Simulation summary

tetragonal Cd2HgS2Se [I4mm] | r2SCAN | volume per atom: 21.5 A^3/atom